| formula | symmetry | system | method | remark | result |
|---|---|---|---|---|---|
| hexagonal Hf | P6_3/mmc, #194 | (11-20) surface, 16.0 Å slab, relaxed in the 1×1 cell, cut between atomic planes 1.60 Å apart, for the Hf atom 1.49 Å below the outermost atom | r2SCAN meta-GGA | r2SCAN probably overstates the clean faces' magnetism | atomic displacement along the outward surface normal from the bulk-truncated position -0.04 Å; magnitude of the lateral shift from the unrelaxed bulk position 0.04 Å; Bader charge 0.15 e; d_min(Hf-Hf) 2.986 Å |
| amorphous phase of In-Ga-Zn-O with 5:1:6 cation stoichiometry | - | H atom (neighbours In at 1.78 Å (which has 4 O); nearest O at 2.45 and 2.47 Å) at an O vacancy with one H 2.7 Å away (charge 0; as H on metal; the missing O was bonded to 2 In and 2 Zn; the metals nearest to the vacant site are In at 2.0 Å, Zn at 2.0 Å, In at 2.2 Å, Zn at 2.7 Å and Ga at 3.6 Å) | r2SCAN meta-GGA | not checked against measurements; a learned potential made the glass; this form is never the stable one in HSE06 | isotropic ¹H HFCC 69.9 MHz; ¹H hyperfine interaction along the principal axis of weakest coupling 68.7 MHz; ¹H A-tensor principal value (middle by absolute value) 69.0 MHz; largest-magnitude principal value of the ¹H hyperfine tensor 71.9 MHz |
| amorphous phase of HfAl2O5 | - | - | r2SCAN+rVV10 | a learned potential made the glass | ρm 5.83 g/cm^3 |
| the reaction Al(hfac)* → Al* + hfac* on Al/Cu-terminated θ-CuAl2(101) | - | hfac: hexafluoroacetylacetonate | optB88-vdW//rev-vdW-DF2 | the same calculation in rev-vdW-DF2 missed its lab check; a much lower path may exist | activation energy from the adsorbed reactant 1.31 eV |
| amorphous Ga-Zn oxide (Ga:Zn = 1:1) | - | Zn atom (bonded to 4 O; 2.38 Å from the defect) at an O vacancy (charge +2; the missing O was bonded to 2 Ga and 2 Zn; nearest metals Ga at 2.2 Å, Zn at 2.4 Å, Zn at 2.5 Å, Ga at 2.6 Å and Ga at 3.2 Å) | r2SCAN meta-GGA | such values missed their lab check; a learned potential made the glass | C_Q(⁶⁷Zn) -32.2 MHz; EFG asymmetry parameter η 0.83 |
| rock-salt MgO with 1 Sc for Mg and 1 Li for Mg in 16 formula units | - | lowest arrangement found, stress-free, space group I4/mmm | DD-PBE0 on r2SCAN+rVV10 geometries | not checked against measurements | calculated band gap Eg 8.02 eV |
| h-BN | - | Cu_i | r2SCAN+rVV10 | - | QTAIM charge of the Cu atom with the defect in the +1 charge state 0.65 e; QTAIM charge of the Cu atom with the defect in the 0 charge state 0.25 e; QTAIM charge of the Cu atom with the defect in the -1 charge state -0.01 e |
| reaction [Au(C2H4O2)(OH)(H2O)2]²⁺ ⇌ [Au(C2H3O2)(OH)(H2O)2]⁺ + H⁺ in aqueous solution | - | ligand, in any protonation state: acetate | ωB97M-V/SMD//B3LYP-D4 with no outer waters and a literature proton hydration energy | this method missed its lab check; the method's mean absolute error on like measurements is 4.1 log units | dissociation constant (pKa, 25 °C) -11.8; ΔG°_rxn(25 °C) -67.2 kJ/mol |
| bare cubic TaN(100), distorted | - | etch step *NH2 + *NH → *N + NH3(g) (NH3 forming from NH2 and a neighbouring NH; once the site has reacted with 3 HCl), 1.54 nm² cell | r2SCAN+rVV10 | its electronic state is in doubt; other bonds change too; the ideal slab's distortion is peculiar to this cell; the reference surface relaxed to a lower form; the saddle covers only a later part of the step | transition-state Bader charge of the reacting H atom 0.49 e |
| surface reaction SiH3Cl* → SiH3* + Cl* over Si-terminated TaSi2(10-12) with a preadsorbed Cl density of 9.2 per nm² | - | 1.53 nm² cell | rev-vdW-DF2 | this method missed its lab check on clean surfaces' barriers; the surface itself rearranges; the layer rearranges into a higher form than its reference, and a lower one may exist; an adsorbed state may be short-lived; the layer has a lower arrangement that the search missed; the barrier may be too high, as the path starts above the reactants' lowest state; counts from the reactant's rearranged layer; the top may be too high, as its layer is in a higher form than the reactant's; may include a further rebuilding of the surface; the layer is metastable | reverse reaction barrier with respect to separately adsorbed products 1.54 eV |
| ZrSSe/SnS2 heterobilayer (ZrSSe on top, ordered Se-Zr-S from the bottom) at the midpoint between the AbC AbC and AbC BcA stackings | - | sites lettered from the bottom, anions in capitals, strained to a common lattice | rev-vdW-DF2 | not checked against measurements; sensitive to the choice of valence shells | E − E(AbC AbC) 27.64 meV per unit cell; interlayer spacing d (between the facing atomic planes) 3.094 Å |
| SiO2 on silicon(001) strained 1.5% in biaxial tension | - | Si vacancy (charge 0; 2.1 Å into the Si from the interface; nearest its centre are Si at 0.8 Å, Si at 2.1 Å and O at 2.2 Å) in a stack | PBEsol on HSE06 geometries | atoms' shifts narrowly missed their lab check; one small model of the interface; atoms move off their sites | defect-induced Si 2p core-level binding-energy shift without final-state effects, for an individual atom 0.8 Å from the defect centre 0.43 eV; defect-induced Si 2p core-level binding-energy shift without final-state effects, for an individual atom 2.1 Å from the defect centre -0.29 eV; defect-induced O 1s core-level binding-energy shift without final-state effects, for an individual atom 2.2 Å from the defect centre -0.29 eV; defect-induced Si 2p core-level binding-energy shift without final-state effects, for an individual atom 2.2 Å from the defect centre -0.14 eV; defect-induced O 1s core-level binding-energy shift without final-state effects, for an individual atom 2.4 Å from the defect centre -0.54 eV; defect-induced Si 2p core-level binding-energy shift without final-state effects, for an individual atom 2.5 Å from the defect centre -0.34 eV |
| indium zinc oxide (amorphous, 1 In per 5 Zn) | - | Zn atom (bonded to 4 O; 3.85 Å from the defect) at interstitial H (charge +1; as a hydroxyl; nearest metals Zn at 2.4 Å, Zn at 2.4 Å, Zn at 2.5 Å, In at 2.7 Å and Zn at 2.7 Å) | LAK on r2SCAN geometries | such values missed their lab check; a learned potential made the glass | C_Q(⁶⁷Zn) -9.6 MHz |
| zinc blende SiGe | - | V_Si–Sb_Si center, an ordered alloy, net spin 0 μB at charge +1 and 1 μB at charge 0 | r2SCAN meta-GGA | the same atoms are lower as another defect; the spin is unsure; such barriers missed their lab check, and real ones can be far lower | non-radiative electron-capture barrier by Marcus theory, starting from charge state +1 2.29 eV; Marcus barrier for hole capture in charge state 0 0.02 eV |
| Pca2_1 Hf0.5Zr0.5O2 (101) slab in vacuum (8 cation layers) | - | polar axis c, Hf and Zr in alternate planes, with 1 × (O added as a peroxide) on each face per 37 Å² cell | one-shot HSE06 on r2SCAN+rVV10 orbitals and geometries | not checked against measurements; the bare film is only metastable; it may have no barrier to the lower form; only metastable | shift in bulk-based ionization potential from the bare-slab value (averaged over both surfaces) 0.74 eV |
| clean (110)-oriented GaAs surface | - | Cl atom (bonded to Ti, and to Ga of the surface; one of 2 alike) of intact adsorbed TiCl4, coverage 0.74 per nm² | r2SCAN+rVV10 | - | bond length d(Cl-Ti) 2.49 Å; Cl–Ga bond length to the surface 2.36 Å; vertical distance above the highest heavy atom of the adsorbate-free surface 1.6 Å |
| Si-doped polar orthorhombic Hf0.25Zr0.75O2 (Pca2₁) with Si on 6.25% of cation sites | - | stress-free, one quasi-random Zr23Hf7Si2O64 cell, single domain, axis 1 the long one and 3 along the polarization as counted from fluorite | r2SCAN meta-GGA | not checked against measurements; a more distorted form of the stress-free polar phase is lower | 33 component of the piezoelectric stress tensor e -2.12 C/m²; 31 component of the piezoelectric stress tensor e -2.55 C/m²; 32 component of the piezoelectric stress tensor e -1.71 C/m²; 15 component of the piezoelectric stress tensor e -0.53 C/m²; 24 component of the piezoelectric stress tensor e 0.88 C/m² |
| subsurface interstitial C under the Ni-terminated δ-Ni2Si(100) surface | - | axes b < a < c, 1.9 C atoms/nm², most stable site up to 2.15 Å deep | rev-vdW-DF2 | - | C vib. freq. (fixed host, min. of 3 modes) 333 1/cm; C vibrational frequency (second highest of three modes, frozen lattice) 386 1/cm; highest of three vibrational eigenfrequencies with only the C atom free to move 509 1/cm |
| the gas-phase protolysis Al(CH3)2Cl + CH3C(O)OH → Al(CH3C(O)O)(CH3)Cl + CH4 | - | - | ωB97X-D3(BJ) | - | distance between the Al and C atoms of the reacting bond in the first reactant 1.94 Å; Mayer bond order of the reacting Al-C bond in the first reactant 1.10; net charge on the Al atom in reactant 1 by Hirshfeld partitioning 0.58 e; length of the reacting H–O bond in the second reactant 0.97 Å; Mayer bond order of the reacting H-O bond in the second reactant 0.95 |
| NO on C6H6/Mo(110) at a precoverage of 1.7 C6H6/nm² | - | 1.75 nm² cell | RPBE//rev-vdW-DF2 | the same calculation in rev-vdW-DF2 missed its lab check on clean surfaces; the clean surface's cell may differ in width | adsorption energy difference from the bare surface (positive if weaker) -0.07 eV |
| polar orthorhombic (Pca21) HfO2 with Ce on 6.25% of the cation sites | - | (001) film at +1% biaxial strain, one quasi-random Hf30Ce2O64 cell, uniform polarization reversal through the tetragonal structure | r2SCAN+rVV10 | the tetragonal structure is distorted | volume per cation site (TS) 34.24 Å^3; calculated band gap Eg (at the transition state) 2.53 eV |
| an N vacancy near the interface of Al2O3 on Al0.25Ga0.75N(0001) | - | 6.1 Å into the Al0.25Ga0.75N from interface 2, the N face, (000-1), of Al0.25Ga0.75N against Al2O3, at a site bonded to 4 Ga | HSE06 hybrid DFT | one site in one model; a metastable level; this method missed its lab check | (+2/+1) charge transition level above the VBM of Al0.25Ga0.75N 0.98 eV; trap level (+2/+1) below EC of Al0.25Ga0.75N 2.74 eV; ε(+2/+1) − E_VBM, a-Al2O3 2.03 eV; conduction band minimum of amorphous Al2O3 minus the (+2/+1) charge transition level 3.41 eV; (+1/0) charge transition level above the VBM of Al0.25Ga0.75N 3.40 eV; trap level (+1/0) below EC of Al0.25Ga0.75N 0.31 eV |
| zircon (ZrSiO4) | - | V_Zr–P_Si center, in its lowest form at each charge | HSE06 hybrid DFT | not checked against measurements | hydrostatic strain-induced shift in formation energy for charge state q = -3 at ΔV/V = -1.5%, with EF at the valence band maximum 169 meV; hydrostatic strain-induced shift in formation energy for charge state q = -3 at ΔV/V = +1.5%, with EF at the valence band maximum -213 meV; change in defect formation energy at -2% biaxial strain in the (001) plane for charge state -3, with the Fermi level at the VBM 165 meV; change in defect formation energy at +2% biaxial strain in the (001) plane for charge state -3, with the Fermi level at the VBM -431 meV; ΔE_form (-1% strain, uniaxial stress ∥ [100], q = -3, EF at VBM, most stable orientation) 34 meV; ΔE_form (+1% strain, uniaxial stress ∥ [100], q = -3, EF at VBM, most stable orientation) -111 meV |
| gaseous PMe2(NHMe) | - | name: dimethyl(methylamino)phosphine | binary-encounter-Bethe (BEB) theory on G0W0 levels//ωB97X-D3(BJ) | not checked against measurements | total ionisation cross section σ_ion for 70 eV electrons 16.2 Å²; total ionisation cross section σ_ion for 100 eV electrons 15.5 Å²; total ionisation cross section σ_ion for 200 eV electrons 12.0 Å²; total ionisation cross section σ_ion for 500 eV electrons 6.92 Å²; total ionisation cross section σ_ion for 1000 eV electrons 4.16 Å² |
| monoclinic Ga2O3 | - | V_O–In_Ga center, charge +1, spin 1/2, on the Ga site with 4 O at a mean 1.84 Å and the O site with 3 Ga at a mean 1.91 Å, about Cs symmetry, nucleus: O with 2 Ga at 1.82 to 1.92 Å and 1 In at 2.05 Å, 2.05 Å from the atom with the most spin, mean of 2 alike | HSE06 hybrid DFT | this charge is never the stable one | Np↑ − Np↓ in the atom's PAW sphere 0.051 electrons |
| amorphous phase of In-Ga-Zn-O with 1:3:2 cation stoichiometry | - | O atom (neighbours Ga at 1.85 Å (which has 4 O), Ga at 1.87 Å (4 O), In at 2.13 Å (5 O)), defect-free, quenched sample 7, 1 eV broadening, energy scale calibrated to ZnO's measured peak | LAK with a full core hole on r2SCAN geometries | such values missed their lab check; a learned potential made the glass | oxygen K-edge photoabsorption onset (defined by σ reaching 0.25 Mb) 532.49 eV; absorption-weighted mean photon energy ⟨E⟩ at the O K edge from 528 to 548 eV 538.72 eV; energy of the 1st of 5 peaks in the oxygen K-edge X-ray absorption spectrum 534.0 eV; energy of the 2nd of 5 peaks in the O K-edge XANES 535.5 eV; position of the 3rd of 5 oxygen K-edge X-ray absorption peaks 537.7 eV; photon energy of the 4th of 5 absorption maxima at the oxygen K edge 540.5 eV |
| the gas-phase protolysis B(CH3)3 + CH3CH2OH → B(CH3)2(OCH2CH3) + CH4 | - | - | ωB97X-D3(BJ) | - | length of the newly formed B–O bond in the first product 1.37 Å; Mayer bond order of the first product's new boron–oxygen bond 1.35; B Hirshfeld charge (first product) 0.22 e; length of the newly formed H–C bond in the second product 1.10 Å; Mayer bond index for the H-C bond formed in the second product 1.00 |
| perovskite BaZrO3 with 2 N for O and 1 O vacancy in 8 formula units | - | lowest arrangement found, stress-free, space group P1, pseudocubic axes a ≤ b ≤ c | DFT-LDA | the same calculation in r2SCAN+rVV10 missed its lab check; functionals disagree on whether it's polar; the cell is polar, so this may be a frozen ferroelectric's response | frequency of the soft mode polarized along a 116 1/cm; soft-mode frequency along the b axis 128 1/cm; soft-mode frequency along the c axis 102 1/cm; Δε_soft/ε_ion along a 0.12; ratio of the soft-mode dielectric strength to the ionic permittivity along b 0.12; Δε_soft/ε_ion along c 0.30 |
| α-quartz SiO2 | - | V_Si–P_Si center, net spin 1 μB at charge 0 and 0 μB at charge -1, in a metastable form at charge 0 | HISS | this method missed its lab check | (0/−) acceptor level above the valence band 2.62 eV; (0/−) acceptor level below the conduction band 6.35 eV |
| a single Pt adatom on Ag(111) under 1.5% of biaxial compression | - | - | DFT (PBEsol) | not checked against measurements | adatom migration barrier for hopping in the most favorable direction 0.050 eV |
| the gas-phase abstraction Si(CH3)4 + H → Si(CH2)(CH3)3 + H2 | - | - | ωB97X-D3(BJ) | - | molar reaction entropy ΔrS at T = 298 K and p = 1 bar 48.9 J/(mol K); change in zero-point energy on reaction -9.9 kJ/mol |
| amorphous phase of In-Ga-Zn-O with 3:2:1 cation stoichiometry | - | H atom (neighbours In at 1.76 Å (which has 4 O), Zn at 2.08 Å (4 O); nearest O at 2.53 and 2.71 Å) at interstitial H (charge -1; as H on metal; nearest metals In at 1.8 Å, Zn at 2.1 Å, Ga at 2.7 Å, Zn at 3.1 Å and Ga at 3.5 Å) | LAK on r2SCAN geometries | such values missed their lab check, which had only other elements; a learned potential made the glass; usually not the lowest form at this charge | ²H quadrupole coupling constant C_Q 0.061 MHz; EFG asymmetry parameter η 0.14 |